Computed values

Crystal; Space group; System; Functional; Result
CuCo2AlO4; C2/m; +1.5% biaxial strain in the (001) plane; DFT-PBEsol; "d_max from Al to its first coordination shell 1.884 angstrom; ε⊥ (normal to the (001) plane) -1.473 %"
Al4PAs2Sb; Pmm2; +1% uniaxial strain along [001]; DFT-PBEsol; "d_max from Al to its first coordination shell 2.615 angstrom; avg. transverse strain εT -0.330 %"
Ag2 Al2 Cu1; Immm; -1% (001) biaxial strain; DFT-PBE; "d_max from Al to its first coordination shell 2.951 angstrom; ε⊥ (normal to the (001) plane) 0.768 %"
Al1 As2 Ga3 P2; Pmm2; +1% uniaxial strain parallel to [001]; DFT-PBE; "d_max from Al to its first coordination shell 2.464 angstrom; avg. transverse strain εT -0.296 %"
Al1 Si2 Y2; Immm; +1.5% uniaxial strain parallel to [010]; DFT-r2SCAN; "d_max from Al to its first coordination shell 2.635 angstrom; avg. transverse strain εT -0.405 %"
Al1 B1 N2; Pmc2_1; +2% uniaxial strain parallel to [100]; DFT-PBEsol; "d_max from Al to its first coordination shell 1.892 angstrom; avg. transverse strain εT -0.327 %"
Al1 As2 Ga4 In1 P4; Cm; +1% (100) biaxial strain; DFT-PBEsol; "d_max from Al to its first coordination shell 2.447 angstrom; ε⊥ (normal to the (100) plane) -0.495 %"
Al1 As1 Cr2; P2_1; +1.5% (100) biaxial strain; DFT-PBEsol; "d_max from Al to its first coordination shell 3.080 angstrom; ε⊥ (normal to the (100) plane) -1.012 %"
Al1 Cu1; Pmmn; +2.4% (010) biaxial strain; DFT-PBE; "d_max from Al to its first coordination shell 2.945 angstrom; ε⊥ (normal to the (010) plane) -2.584 %"
InAl3P2As2; Pmm2; -1.5% biaxial strain in the (010) plane; DFT-PBEsol; "d_max from Al to its first coordination shell 2.449 angstrom; ε⊥ (normal to the (010) plane) 1.073 %"
Al4 O8 Sn1; C2/m; -1.5% (001) biaxial strain; DFT-PBEsol; "d_max from Al to its first coordination shell 2.006 angstrom; ε⊥ (normal to the (001) plane) 0.968 %"
Al2 In1 N4 Sc1; P2/m; +0.8% uniaxial strain parallel to [001]; DFT-r2SCAN; "d_max from Al to its first coordination shell 2.106 angstrom; avg. transverse strain εT -0.170 %"